When a single Cu adatom on Pt(111) is calculated with r²SCAN+rVV10 (remark: the program warned about an electronic state), the shortest adatom–Pt bond length at the saddle point of the hop with the lowest activation energy is 2.40 Å, the adatom z coordinate at the saddle point of the easiest hop, with the clean surface's topmost atom at z = 0 is 1.84 Å, the QTAIM (Bader) charge at the saddle point of the lowest-barrier hop is 0.39 e and the magnitude of the Hirshfeld atomic spin population N↑ − N↓ of the adatom at the easiest hop's saddle point is 0.00 μB.
We ran r²SCAN+rVV10 on an isolated Pt adatom on one pseudomorphic Pt layer grown on W(110) (remark: the added element's arrangement is assumed) and found that its shortest interatomic distance to Pt at the equilibrium adsorption site (lowest in energy) is 2.59 Å, its height above the topmost atom of the clean surface at the most stable adsorption site is 1.94 Å, its q_Bader at the most stable adsorption site is -0.25 e and its adatom spin moment magnitude (Hirshfeld) at the preferred adsorption site is 0.00 μB.
We ran r²SCAN+rVV10 on a single Ru adatom on one layer of pseudomorphic Pt on Ir(111) (remark: the added element's arrangement is assumed) and found that its shortest adatom–Pt bond length at the saddle point of the hop with the lowest activation energy is 2.48 Å, its adatom z coordinate at the saddle point of the easiest hop, with the clean surface's topmost atom at z = 0 is 1.99 Å, its QTAIM (Bader) charge at the saddle point of the lowest-barrier hop is 0.50 e and its magnitude of the Hirshfeld atomic spin population N↑ − N↓ of the adatom at the easiest hop's saddle point is 2.92 μB.